First-principles data

RbTaF6 (rubidium hexafluorotantalate) [Fm-3m]; PBEsol (remark: doubtful: two programs disagree under PBEsol); lowest q = 0 optical phonon frequency ν_opt (minus sign if imaginary) 20.05 cm⁻¹
InNbO4 (indium niobate) [I41md]; r²SCAN; lowest q = 0 optical phonon frequency ν_opt (minus sign if imaginary) 26.38 cm⁻¹
lutetium iron antimonide (Lu3FeSb) [Pm-3m]; HSE06; lowest q = 0 optical phonon frequency ν_opt (minus sign if imaginary) 58.31 cm⁻¹
MgAgSe2O6 [C2/m], +2.4% uniaxial strain along [100], other dimensions held; r²SCAN; lowest q = 0 optical phonon frequency ν_opt (minus sign if imaginary) 100.5 cm⁻¹
strontium lanthanum silver germanide (SrLaAg2Ge2) [P-3m1]; SevenNet-0 (machine-learned potential); lowest q = 0 optical phonon frequency ν_opt (minus sign if imaginary) 42.20 cm⁻¹
barium strontium cadmium arsenide (BaSrCdAs2) [Cmc21], -2% biaxial strain in the (001) plane; HSE06; lowest q = 0 optical phonon frequency ν_opt (minus sign if imaginary) 62.53 cm⁻¹
NiSiGe [Pmn21], on the lattice of PtSiGe; PET-OMat-S (machine-learned potential); lowest q = 0 optical phonon frequency ν_opt (minus sign if imaginary) 58.14 cm⁻¹
Ga2InN2As [P3m1]; PET-MAD-S 1.6 (machine-learned potential); lowest q = 0 optical phonon frequency ν_opt (minus sign if imaginary) 73.53 cm⁻¹
In4P3As [Pmm2]; GFN1-xTB (tight binding); lowest q = 0 optical phonon frequency ν_opt (minus sign if imaginary) 37.01 cm⁻¹
NiGe [P4/nmm], on the lattice of NiSi; HSE06; lowest q = 0 optical phonon frequency ν_opt (minus sign if imaginary) 159.2 cm⁻¹
SrSnP2O8 [C2/m]; PBEsol; lowest q = 0 optical phonon frequency ν_opt (minus sign if imaginary) -37.64 cm⁻¹; average electronic part of the relative permittivity 2.987; static refractive index n(0) averaged over directions 1.728
Ru2GaAl [P4/mmm]; LDA; lowest q = 0 optical phonon frequency ν_opt (minus sign if imaginary) 148.2 cm⁻¹
ordered MgSn0.75Ge0.25Sb2 [P1]; PBEsol; lowest q = 0 optical phonon frequency ν_opt (minus sign if imaginary) 28.28 cm⁻¹
A15 V3Ir [Pm-3n], +1.5% shear strain between [001] and [110]; HSE06; lowest q = 0 optical phonon frequency ν_opt (minus sign if imaginary) 147.9 cm⁻¹
Mg2PbSiSb4 [I-4], +0.8% biaxial strain in the (001) plane; PBEsol; lowest q = 0 optical phonon frequency ν_opt (minus sign if imaginary) 33.68 cm⁻¹
magnesium thallium bismuth chloride (MgTlBiCl6) [P312], -2.4% biaxial strain in the (11-20) plane; r²SCAN; lowest q = 0 optical phonon frequency ν_opt (minus sign if imaginary) 19.21 cm⁻¹; average electronic part of the relative permittivity 3.342; static refractive index n(0) averaged over directions 1.828
intermetallic CuAg [I41/amd]; MACE-MPA-0 (machine-learned potential); lowest q = 0 optical phonon frequency ν_opt (minus sign if imaginary) 104.9 cm⁻¹
InSnI2Br [Cm]; PBEsol; lowest q = 0 optical phonon frequency ν_opt (minus sign if imaginary) 15.08 cm⁻¹
Hf2Si3C5 [Imm2]; PET-OMat-S (machine-learned potential); lowest q = 0 optical phonon frequency ν_opt (minus sign if imaginary) 99.85 cm⁻¹
intermetallic Ta2WTi [Fm-3m]; PBEsol; lowest q = 0 optical phonon frequency ν_opt (minus sign if imaginary) 123.5 cm⁻¹
β-gallium(II) sulfide [P63/mmc]; rVV10; lowest q = 0 optical phonon frequency ν_opt (minus sign if imaginary) 24.03 cm⁻¹
Zn2PBr [P-4m2]; PBEsol; lowest q = 0 optical phonon frequency ν_opt (minus sign if imaginary) 77.41 cm⁻¹; average electronic part of the relative permittivity 6.861; κl,avg (300 K) 2.515 W/mK; κ_lat ⊥ c at 300 K 2.984 W/mK; κph ∥ c at 300 K 1.578 W/mK; average lattice thermal conductivity of the isotopically pure crystal at 300 K 2.550 W/mK
In6P5As [Pmm2]; r²SCAN; lowest q = 0 optical phonon frequency ν_opt (minus sign if imaginary) 46.49 cm⁻¹; κl,avg (300 K) 38.80 W/mK; average lattice thermal conductivity of the isotopically pure crystal at 300 K 38.97 W/mK
palladium copper germanide (Pd3Cu2Ge) [Cmmm], -2% uniaxial strain along [010]; HSE06; lowest q = 0 optical phonon frequency ν_opt (minus sign if imaginary) 88.27 cm⁻¹